- hexagonal gallium(III) sulfide (No. 169), Mg$_\text{Ga}$: r2SCAN, against HSE06's band edges acceptor ionisation energy (E$_{A}$ − E$_{V}$) 0.94 eV, depth of the deepest CTL from the closest band edge 0.94 eV
- cinnabar-type mercury selenide (No. 154), As$_\text{Se}$: r2SCAN+rVV10, against HSE06's band edges acceptor ionisation energy (E$_{A}$ − E$_{V}$) 0.47 eV, depth of the deepest CTL from the closest band edge 0.47 eV
- scandium(III) selenide (Sc$_{2}$Se$_{3}$) (No. 70), Sr$_\text{Sc}$: a hydrogen-like model (on r2SCAN's band mass) (remark: a hydrogen-like estimate) acceptor ionisation energy (E$_{A}$ − E$_{V}$) 0.01 eV, depth of the deepest CTL from the closest band edge 0.01 eV
- zinc telluride (ZnTe) (No. 181), As$_\text{Te}$: a hydrogen-like model (on r2SCAN+rVV10's band mass) (remark: a hydrogen-like estimate) acceptor ionisation energy (E$_{A}$ − E$_{V}$) 0.02 eV, depth of the deepest CTL from the closest band edge 0.02 eV